Computed values

TASK gives an O vacancy with added Cl near the interface of orthorhombic HfO₂(100) on amorphous SiO₂ (0.3 Å deep in the o-phase HfO₂, relative to interface 1) (remark: one site in one model; shallow levels aren't counted; the passivant doesn't stay bonded at the defect; includes a wider rearrangement of the stack; its depth differs with its charge) a stable charge with the Fermi level at the VBM of orthorhombic HfO2 of 3 e and a stable charge with the Fermi level at the CBM of orthorhombic HfO2 of -1 e.